Computed values

Mo (space group Im-3m), cleavage through a sheet of Sn on Mo sites in the (100) plane, 2.52 Sn per nm² or 1 per 4 primitive cells of the plane, neutral cell, cut between atomic planes 1.58 Å apart; RPBE on rescaled r2SCAN geometries (remark: the same calculation in r2SCAN missed its lab check; may be of another magnetic state); change in the relaxed work of separation per Sn atom (its segregation energy from the crystal to the new surface, negative if it embrittles): -2.85 eV; relative change in the relaxed work of separation (from the pure crystal's): -19.0 %